{"formula": "W (110), bare", "case": "reaction Hf(NMe2)4 → C8H23HfN4* + H* (by C-H scission; Hf(NMe2)4 = tetrakis(dimethylamido)hafnium) at a full inhibitor layer of trimethoxy(propyl)silane (bound by Si(nPr)(OMe)3 → SiC5H13O2* + CH2O* + ½ H2; 2.0 per nm²), surface cell area 1.48 nm², p = 10 Pa", "xc": "transition-state theory on rev-vdW-DF2//r2SCAN+rVV10", "remark": "not checked against measurements; an unconfirmed saddle; the inhibitors move aside, over an unknown barrier; with estimated vibrations", "k_B T² d ln k/dT for the reaction from the adsorbed state at 250 °C [eV]": 1.32, "lg(k/s⁻¹) for the reaction starting from the adsorbed state, 250 °C": -4.2, "common logarithm of the rate coefficient for the reverse process (per second) at 250 °C": 5.3, "log10 of the probability of reaction per gas-surface collision at 250 °C": -17.3}
{"formula": "gaseous Rh(hfac)", "case": "name: (hexafluoroacetylacetonato)rhodium", "xc": "binary-encounter-Bethe (BEB) theory on Hartree-Fock orbitals with an ωB97M-V threshold", "remark": "not checked against measurements; Hartree-Fock's electronic state may differ from DFT's; a ground state's spin is unsure", "peak value of the total electron ionisation cross-section Q_ion [Å²]": 20.4, "electron energy at which the ionization cross section peaks [eV]": 106}
{"formula": "gallium phosphide (GaP)", "sg": "F4̄3m, #216", "case": "substitutional N on the P sublattice at an anti-phase boundary on (110), after a lateral shift from the ideal structure, charge state 0", "xc": "r2SCAN (VASP)", "remark": "not checked against measurements; the reference site may not be converged", "ΔE_seg (site adjacent to the fault plane, nearest position, negative = segregation favored) [eV]": 0.289, "minimum segregation energy among sites near the fault, negative if attractive [eV]": -0.214}
{"formula": "clean Si(001)-2×1, with one Sn atom in the nearest like top site that isn't bonded to the site", "case": "reaction SiH3CH3(g) → SiH2CH3* + H* (dissociative adsorption) at the two atoms of one dimer (bare Si and bare Si), 2.36 nm² cell", "xc": "RPBE//r2SCAN+rVV10", "remark": "not checked against measurements", "E_ads of the unreacted molecule (negative = bound) [eV]": -0.05, "reaction energy from separated reactants to product [eV]": -1.60}
{"formula": "Ru", "sg": "P6₃/mmc, #194", "case": "substitutional Ir on the Ru site at a prismatic ⟨a⟩ edge dislocation, 1/3⟨11-20⟩(11̄00) slip system, line direction ξ = [0001], 1 defect per 8.5 Å of line length", "xc": "DFT-PBEsol", "remark": "the same calculation in r2SCAN missed its lab check in other metals", "binding energy to the dislocation (positive = attractive) [eV]": 0.05}
{"formula": "wurtzite AlN with In on 33.3% of the cation sites", "case": "(0001) film at +2% biaxial strain, one quasi-random Al32In16N48 cell", "xc": "r2SCAN+rVV10", "remark": "this method missed its lab check", "thickness-mode electromechanical coupling coefficient kt² [%]": 9.1}
{"formula": "BHI(ads) → BH(ads) + I(ads) on the Mo(321) surface", "xc": "harmonic transition-state theory on RPBE//rev-vdW-DF2", "log10(k_f/s⁻¹) at 200 °C": 12.5, "log10(k_f/s⁻¹) at 300 °C": 12.5, "log10(k_f/s⁻¹) at 400 °C": 12.5, "lg(k_rev/s⁻¹) at 300 °C, site-normalised, unit coverages": -2.4}
{"formula": "amorphous InGaZnO4", "case": "O atom (bonded to 2 In, 1 Ga and 1 Zn; 2.99 Å from the defect) at an O vacancy holding two H (charge +2; as one H on metal and a hydroxyl; the missing O was bonded to 1 In, 1 Ga and 1 Zn; nearest metals Ga at 1.8 Å, In at 2.4 Å, Zn at 2.5 Å, Zn at 3.0 Å and Ga at 3.6 Å)", "xc": "HSE06 on r2SCAN geometries", "remark": "such values missed their lab check; a learned potential made the glass", "C_Q(¹⁷O) [MHz]": -2.12}
{"formula": "lone Cu adatom on stepped Rh(111) at the B step (triangular microfacet)", "xc": "transition-state theory on RPBE with PBEsol's prefactor", "remark": "the same calculation in r2SCAN+rVV10 missed its lab check on barriers", "on-terrace surface-diffusion hopping rate per path at 25 °C [s⁻¹]": 2.9e+10, "on-terrace surface-diffusion hopping rate per path at 100 °C [s⁻¹]": 6.7e+10}
{"formula": "substitutional C at the S site in a freestanding 2H-WS₂ monolayer under a tensile biaxial strain of 2%", "xc": "r2SCAN+rVV10", "remark": "such values missed their lab check", "(0/−1) acceptor level above the valence band [eV]": 1.13, "(0/−1) acceptor level below the conduction band [eV]": 0.34, "(0/-1) charge transition level relative to the vacuum level [eV]": -4.69}
{"formula": "hexagonal La₂O₃", "case": "diffusion of interstitial nickel, path: the lowest for long-range travel within one plane, charge 0", "xc": "DFT-r2SCAN", "remark": "a rival form or path lies close; not checked against measurements", "diffusion barrier at -1.5% volume change under isotropic (hydrostatic) strain [eV]": 0.649, "diffusion barrier at +1.5% volume change under isotropic (hydrostatic) strain [eV]": 0.729, "migration barrier E_m (ε_biaxial = -2%, (001) plane) [eV]": 0.363, "migration barrier E_m (ε_biaxial = +2%, (001) plane) [eV]": 0.975, "activation energy for migration in the most favorable orientation, uniaxially stressed along [100] to -1% strain [eV]": 0.657, "activation energy for migration in the most favorable orientation, uniaxially stressed along [100] to +1% strain [eV]": 0.748}
{"formula": "Si(111) with one H on each top Si atom", "case": "etch step (*Si)SiH(OH)2 + HF(g) + H2O(g) → *SiH + H2O(g) + SiHF(OH)2(g) (HF breaking the last Si-Si back bond, with H2O as the proton's relay), surface area of 1.15 nm² per cell", "xc": "HSE06-D3(BJ)//r2SCAN+rVV10", "remark": "r2SCAN+rVV10 missed its lab check on barriers; a lower path may exist", "reaction barrier with respect to the adsorbed reactant [eV]": 1.88, "relative energy of the transition state, with the separated reactants as zero [eV]": 0.85, "reverse barrier height referenced to the adsorbed products [eV]": 2.53}
{"formula": "NH adsorbed on the N/Ti termination of TiN(100)", "xc": "rev-vdW-DF2", "remark": "this method missed its lab check", "formation energy with NH₃(g) and H₂(g) as reference states [eV]": 0.63}
{"formula": "CH₃Br/TaSi₂(101̄2) (Si-terminated)", "xc": "rev-vdW-DF2", "nearest-neighbour Br_ads–Ta_surf distance [Å]": 2.88, "C–H bond length in the adsorbate [Å]": 1.09, "C–Br bond length in the adsorbate [Å]": 1.99}
{"formula": "β-Ga₂O₃", "sg": "C2/m, #12", "case": "V_O, O site with Ga coordination number 4 and average bond distance 2.01 Å, supercell moment 0 μB for charge +2, 1 μB for charge +1, metastable atomic arrangement for charge +1", "xc": "DFT-r2SCAN", "remark": "one charge is never the lowest (negative U); the host also self-traps holes; such values missed their lab check", "0 K emission peak width (FWHM) for capture of a VBM hole by the +1 charge state [eV]": 0.51}
{"formula": "Si-H bond oxidation by H₂O₂ in aqueous solution (Si cluster model SiH₂(SiH₃)-H)", "case": "one-step oxidation, [etchant] = 1 M, 3 extra explicit H2O", "xc": "LC-ωPBE-D3(BJ)/SMD//B3LYP-D4", "remark": "this method missed its lab check", "activation free energy at 25 °C (largest rise from the reactants or any earlier minimum) [kJ mol⁻¹]": 164.0, "log10 of the Eyring rate constant per bond (s⁻¹) at 25 °C and 1 M etchant": -15.9}